Calculated properties

hydroxylated (001) surface of monoclinic ZrO2 with 7.5 bridging OH groups per nm², those unreacted O-H bonds that were held in place (2 per cell) around the step O-H* + HfCl4 → O-HfCl3* + HCl, 1.1 nm² cell
functional: finite-field PBEsol
remark: not checked against measurements; the product may have lower forms; each bond is taken as a local mode
total IR intensity of their stretching modes after the reaction step (electric field normal to the surface): 5 km/mol

α-cristobalite SiO2(101) with 4.9 single silanols per nm², those unreacted O-H bonds that were held in place (2 per cell) around the step Y-O-H* + HfCl4 → Y-O-HfCl3* + HCl (earlier: YCp3 binds at O-H and loses Cp as CpH, then H2O replaces the grafted group's Cp with OH, releasing CpH (twice)), 1.6 nm² cell
functional: finite-field PBEsol
remark: not checked against measurements; another conformer than in r2SCAN+rVV10; one OH had gained or lost an atom beforehand, which the equation doesn't show; each bond is taken as a local mode
total integrated IR intensity of their stretching bands before the step (out-of-plane polarization): 8 km/mol

Si(001)-(2×1):H surface, those unreacted Si-H bonds that were held in place (13 per cell) around the step H* + H* → H2(g) (at neighbouring atoms of two dimers in one row (Si-H and Sn-H)), 2.4 nm² cell
functional: finite-field PBEsol
remark: not checked against measurements; the product may have lower forms; each bond is taken as a local mode
total IR intensity of their stretching modes after the reaction step (electric field normal to the surface): 160 km/mol

β-phase Si3N4 (0001) surface with areal densities of 6.0 NH2/nm² and 6.0 NH/nm², those unreacted N-H bonds that were held in place (20 per cell) around the step N-H* + Ru(EtCp)(dmpd) → N-Ru(EtCp)* + Hdmpd (dmpd = 2,4-dimethylpentadienyl), 1.5 nm² cell
functional: finite-field PBEsol
remark: not checked against measurements; the product may have lower forms; each bond is taken as a local mode
total IR intensity of their stretching modes after the reaction step (electric field normal to the surface): 166 km/mol